bixbyite In2O3 in Ia-3, N_O center, in its lowest form at each charge by DD-r²SCAN (remark: the supercell may bias an open shell's anisotropy; not checked against measurements) => lowest principal value of the elastic dipole tensor for q = +2, E_F = E_VBM (positive = expansive) 2.8 eV, middle principal elastic dipole moment at charge +2, Fermi level at VBM (sign convention: positive expands the crystal) 8.9 eV, largest principal value of the elastic dipole tensor in charge state +2 with the Fermi level at the VBM (positive for lattice expansion) 11.0 eV
Ga in place of one Ru atom 2.1 Å below the Ru(0001) surface by BEEF-vdW on rescaled rev-vdW-DF2 geometries (remark: the same calculation in rev-vdW-DF2 missed its lab check on pure metals) => formation energy of substitutional Ga at the Ru site relative to GaH3(g) − 3/2 H2(g) and Ru(s) -1.54 eV, segregation energy relative to the equivalent site 4.2 Å below the surface (negative if this site is favored) -0.11 eV
H-passivated Si(111), reaction Si3H8(g) + H* → SiH3* + Si2H6(g) (exchange with a surface group; the molecule's Si atom gives one of its own H atoms to the leaving group, and takes the surface's) at a surface Si atom, 1.15 nm² cell by r²SCAN+rVV10 => difference in zero-point energy between the transition state and the adsorbed state -0.05 eV, ΔE_ZPE of the TS with respect to the separated reactants -0.03 eV, change in the pre-reaction adsorption energy on including ZPE 0.02 eV, ΔZPE of reaction (separated reactants → separated products) 0.00 eV
amorphous phase of Ir65Al35, melt-quenched by LDA on PBEsol geometries (remark: a learned potential made the glass) => Fermi-level density of states 0.66 states/(eV atom)
junction of two B20-phase CoSi(001) electrodes separated by a layer of Cl with an areal density of 7.8 atoms nm⁻², listed from the bottom up, close-packed rows parallel by PBEsol + Landauer transport (remark: the same calculation in r2SCAN missed its lab check on sharp joins of pure metals; an idealized interface; sensitive to the cell, as the crystal has few channels; its magnetic state is unsure) => RA product 64.5 fΩ m², average reflection probability R 82.8 %, areal Landauer conductance 0.01284 ×10¹⁵ S/m²
bulk ScF3 in Pm-3m, etch reaction ScF3(s) + HI(g) → ScF2I(g) + HF(g) by rev-vdW-DF2//r²SCAN+rVV10 (remark: only r2SCAN+rVV10 has a lab check's verdict) => overall reaction energy, normalized per atom removed 3.52 eV
Ge in Fd-3m, in biaxial tension in (111), equal strains in the plane, free along its normal by DFT-r2SCAN => length of the most stretched Ge–Ge bond at 22% biaxial strain 2.889 Å, length of the most stretched Ge–Ge bond at 24% biaxial strain 2.929 Å
Ge substituting for Al at the 180° domain wall on (10-10) in wurtzite AlN, the zigzag inversion boundary IDB*, charge +1, one defect per 93 Å² of wall by HSE06 on r²SCAN+rVV10 geometries (remark: not checked against measurements; uncorrected for its images' field, which can attract the wall) => binding energy of the defect to the domain wall, positive for attraction 0.018 eV, magnitude of the energy change of the defect from one domain to the other 0.000 eV
Co in Fm-3m, free-standing 0.49 nm thick (110) film, 4 atomic layers by DFT-PBEsol => max. site magnetic moment 1.81 μB, minimum atomic magnetic moment m_min (negative when opposite to the largest moment) 1.60 μB, net total of the atom-resolved magnetic moments (4-atom cell) 6.82 μB
amorphous Si3N4 with surface densities of 4.3 NH2 and 4.3 NH per nm², reaction [C2H3O2]* + HfCp2Me2 → Me* + [C2H3O2]Hf(C5H5)2Me (HfCp2Me2 = bis(cyclopentadienyl)dimethylhafnium) at a full inhibitor layer of acetic acid (bound by AcOH + NH2* → C2H3O2* + NH3; 4.3 per nm²), 1.16 nm² cell, gas at 10 Pa by transition-state theory on optB88-vdW//r²SCAN+rVV10 (remark: not checked against measurements; from a constrained structure, not a true saddle; its edge-sharing tetrahedra may be unusually reactive; one patch of a glass that a learned potential made; other bonds change too; the slab has a lower form; the true top may be higher; with estimated vibrations) => log10 k_fwd (k_fwd in s⁻¹, adsorbed reactant) at 250 °C -13.1
intermediate of the gas-phase ligand exchange Cu(iPr-amd) + AlH(CH3)2 → CuH + Al(iPr-amd)(CH3)2, singlet, with both the old and the new bonds; iPr-amd: N,N'-diisopropylacetamidinate by PBE0-D3(BJ)//ωB97X-D3(BJ) (remark: not checked against measurements) => H_rel (298 K, separated reactants as zero) -268.6 kJ mol⁻¹
a single Cu adatom on Ta(110) with Ni in a quarter of its top layer by DFT-PBEsol (remark: the same calculation in r2SCAN+rVV10 missed its lab check on metal adatoms; the added element's arrangement is assumed) => adatom adsorption energy E_ads (gas-phase atom as zero, negative if bound) -3.938 eV
amorphous In-Ga-Zn-O (In:Ga:Zn = 1:1:2), O atom (bonded to 1 In, 1 Ga and 1 Zn; 3.21 Å from the defect) at interstitial H (charge -1; as H on metal; nearest metals In at 1.8 Å, In at 1.9 Å, Zn at 2.2 Å, Zn at 2.9 Å and Zn at 3.2 Å) by DFT-r2SCAN (remark: such values missed their lab check; a learned potential made the glass; usually not the lowest form at this charge; includes a lasting rearrangement of the glass) => ¹⁷O quadrupole coupling constant (C_Q) -3.42 MHz, asymmetry parameter η of the electric field gradient tensor 0.88
GaN, (Va_Ga + H_i) complex, charge -2, atom: N with 3 Ga at 1.86 Å, 2.1 Å from the defect by r²SCAN ΔSCF (remark: such values missed their lab check) => E_B(N 1s) − E_B(N 1s, perfect crystal) -2.09 eV, N 1s initial-state CLS vs. defect-free bulk -2.12 eV, screening contribution to the N 1s binding-energy shift with respect to the pristine crystal 0.03 eV
amorphous In-Sn-Zn oxide (In:Sn:Zn = 3:1:2) by DFT-r2SCAN (remark: a learned potential made the glass; not checked against measurements; this method's gaps are too narrow, to judge by measurements on In-Ga-Zn oxides; larger cells give narrower gaps) => theoretical band gap counting localised tail states as part of the bands 1.03 eV
addition MoOCl3(g) + CH3OH(g) → Mo(CH3O)(OH)Cl3(g) by transition-state theory with Eckart tunneling on r²SCAN-D4//ωB97X-D3(BJ) (remark: not checked against measurements; may be far slower at low pressure) => log10 k at 100 °C (high-pressure limit, k in cm³ molecule⁻¹ s⁻¹) -20.6, log10 k at 200 °C (high-pressure limit, k in cm³ molecule⁻¹ s⁻¹) -19.6, log10 k at 300 °C (high-pressure limit, k in cm³ molecule⁻¹ s⁻¹) -18.8, log10 k at 400 °C (high-pressure limit, k in cm³ molecule⁻¹ s⁻¹) -18.2